First-principles data

According to r2SCAN meta-GGA, Al2CO [R-3m] has a specific isochoric heat capacity c$_{v}$ at T = 298 K of 0.802 J g⁻¹ K⁻¹.